First-principles data

Task: estimate the r2SCAN+rVV10 result for CuInCrTe3 [P21/m].
Answer: d_NN(Cu–Cu) 2.58 angstrom, distance between the nearest copper and tellurium atoms 2.60 angstrom, distance between the nearest chromium and tellurium atoms 2.74 angstrom and distance between the nearest indium and tellurium atoms 3.17 angstrom

Task: estimate the r2SCAN+U result for Li4VF7 [F-43m, No. 216].
Answer: distance between the nearest lithium and fluorine atoms 1.78 angstrom and distance between the nearest vanadium and fluorine atoms 1.96 angstrom

Task: estimate the DFT-r2SCAN result for Ti3NiPd2 [Cmmm].
Answer: distance between the nearest titanium and nickel atoms 2.62 angstrom and distance between the nearest titanium and palladium atoms 2.69 angstrom

Task: estimate the DFT-r2SCAN result for Hf2MoGa5 [I4/mmm, No. 139].
Answer: d_NN(Ga–Ga) 2.86 angstrom, distance between the nearest hafnium and gallium atoms 2.86 angstrom and distance between the nearest hafnium and molybdenum atoms 2.86 angstrom

Task: estimate the DFT-r2SCAN result for CaGa2Al [Cmcm, No. 63].
Answer: d_NN(Ga–Ga) 2.64 angstrom, distance between the nearest gallium and aluminum atoms 2.72 angstrom and distance between the nearest calcium and gallium atoms 3.01 angstrom

Task: estimate the DFT-r2SCAN result for Cu2FeSiSe4 [I-42m, No. 121].
Answer: distance between the nearest silicon and selenium atoms 2.31 angstrom, distance between the nearest copper and selenium atoms 2.40 angstrom and distance between the nearest iron and selenium atoms 2.46 angstrom

Q: What does r2SCAN+rVV10 give for C14H32N6 [P-1, No. 2]?
A: The distance between the nearest hydrogen and nitrogen atoms is 1.02 angstrom, the distance between the nearest carbon and hydrogen atoms is 1.09 angstrom and the distance between the nearest carbon and nitrogen atoms is 1.45 angstrom.

Task: estimate the r2SCAN+rVV10 result for C10H18N8O14U [P-1, No. 2].
Answer: distance between the nearest carbon and hydrogen atoms 1.08 angstrom, distance between the nearest oxygen and nitrogen atoms 1.21 angstrom, distance between the nearest carbon and nitrogen atoms 1.33 angstrom and distance between the nearest uranium and oxygen atoms 1.77 angstrom

Task: estimate the DFT-r2SCAN result for Li2SmErSe4 [P2/m].
Answer: distance between the nearest lithium and selenium atoms 2.82 angstrom, distance between the nearest erbium and selenium atoms 2.84 angstrom and distance between the nearest samarium and selenium atoms 2.90 angstrom

Task: estimate the DFT-r2SCAN result for Mg2H3F [Cmcm, No. 63].
Answer: distance between the nearest magnesium and hydrogen atoms 1.93 angstrom and distance between the nearest magnesium and fluorine atoms 1.98 angstrom

Task: estimate the DFT-r2SCAN result for Ca3Ir(CN)3 [P63/m, No. 176].
Answer: distance between the nearest carbon and nitrogen atoms 1.23 angstrom, distance between the nearest iridium and carbon atoms 1.88 angstrom and distance between the nearest calcium and nitrogen atoms 2.36 angstrom

Task: estimate the DFT-r2SCAN result for Zr2WAl3 [R-3m, No. 166].
Answer: d_NN(Al–Al) 2.66 angstrom, distance between the nearest tungsten and aluminum atoms 2.67 angstrom and distance between the nearest zirconium and aluminum atoms 3.10 angstrom

Q: What does DFT-r2SCAN give for La2Au3In5 [Cmc21, No. 36]?
A: The distance between the nearest gold and indium atoms is 2.78 angstrom and the distance between the nearest lanthanum and gold atoms is 3.11 angstrom.

Q: What does DFT-r2SCAN give for SrSiH6 [R-3m, No. 166]?
A: The distance between the nearest silicon and hydrogen atoms is 1.59 angstrom and the distance between the nearest strontium and hydrogen atoms is 2.51 angstrom.

Task: estimate the DFT-r2SCAN result for Ca6MgCu2 [Immm].
Answer: d_NN(Cu–Cu) 2.51 angstrom, distance between the nearest calcium and copper atoms 2.94 angstrom, distance between the nearest magnesium and copper atoms 3.14 angstrom and distance between the nearest calcium and magnesium atoms 3.37 angstrom

Task: estimate the DFT-r2SCAN result for Ni5Rh2Ir [I4/mmm, No. 139].
Answer: distance between the nearest nickel and iridium atoms 2.57 angstrom, d_NN(Ni–Ni) 2.57 angstrom and distance between the nearest nickel and rhodium atoms 2.57 angstrom